Computed values

a-SiO2 with an OH site density of 4.1 sites/nm², reaction [C2F3O2]* + MoO2Cl2 → Cl* + [C2F3O2]MoO2Cl at a full inhibitor layer of CF3COOH (bound by CF3COOH + OH* → C2O2F3* + H2O; 3.4 per nm²), less one molecule per cell,, supercell area 1.45 nm², p_gas = 10 Pa by transition-state theory on optB88-vdW//r2SCAN+rVV10 (remark: not checked against measurements; an unconfirmed saddle; one patch of a glass that a learned potential made; the slab has a lower form; with estimated vibrations) → log10 of net reaction events per site per second at 250 °C, disregarding competing reactions -8.5, log10 of net reaction events per site per second at 400 °C, disregarding competing reactions -6.9, log10 of net reaction events per site per second at 550 °C, disregarding competing reactions -5.8